Computed values

* D019 InTi$_3$ (P6$_3$/mmc), Nb substitutional on In, substitution level 1/6: r2SCAN substitution energy E$_{sub}$ 1.27 eV
* ordered Ga$_{0.5}$Al$_{0.5}$As$_{0.875}$Sb$_{0.125}$ (Cm), neutral Al vacancy (site 4 of 4), 32-atom supercell, referenced to the pure elements: PBEsol (remark: doubtful) E$_f$ 3.35 eV
* ZnCd4Se2S3 (C2): AK13 average electron effective mass 0.24 m_e
* AgCuLi$_2$O$_4$Sr$_2$ (C2): PBEsol average electron effective mass 1.16 m_e